reaction Al(acac)* → Al* + acac* on Al/Cu-terminated η2-CuAl(001) (axes b < c < a), acac: acetylacetonate / rev-vdW-DF2 (remark: DFT didn't follow the whole path) / breaking Al-O bond distance at the TS: 1.79 angstrom / ν‡ (magnitude of the imaginary frequency, fixed slab): 66 cm^-1 / zero-point energy contribution to the forward activation barrier: 0.00 eV